{"formula": "SnPO3Cl3(101) surface", "sg": "P-1", "xc": "r2SCAN", "surface energy [J/m2]": 0.11}
{"formula": "Fe2MnV3", "sg": "P4/mmm", "xc": "r2SCAN", "bulk modulus [GPa]": 115}
{"formula": "RhCa2O4", "sg": "I4/mmm", "xc": "r2SCAN", "volume [Å³/atom]": 12.5}
{"formula": "In2NiCaO5", "sg": "Pbam", "xc": "r2SCAN+U", "density [g/cm³]": 6.30, "energy above competing phases [meV/atom]": 33}